First-principles data

PBEsol predicts that Cu3CaYS4 (P-43m) has a theoretical Eg of 1.25 eV. r2SCAN gives the (100) surface of RbK2NbO4 (I-42m) (5.9 Å film) a theoretical Eg of 3.90 eV. HSE06 predicts that the (100) surface of Zr5In (Cmmm) (4.4 Å film) has a theoretical Eg of 0.00 eV. HISS gives ordered InSe₀.₅S₀.₅ (P6₃mc, No. 186) a theoretical Eg of 1.77 eV. r2SCAN gives Cd2Hg4S3Se3 (Cm) (remark: doubtful: the gap is so narrow that the bands may be crossed or inverted) a theoretical Eg of 0.04 eV. HSE12 predicts that the (001) surface plane of RhPt₃In (Cmcm, No. 63) (5.9 Å thick layer) has a theoretical Eg of 0.00 eV. PBEsol+DMFT gives the (010) surface of WTiO4 (P21212) (9.9 Å film) a theoretical Eg of 0.34 eV. r2SCAN+D3(BJ) predicts that a sheet of Hf3TiS4Se4 (Cm) (1 layer) has a theoretical Eg of 0.57 eV.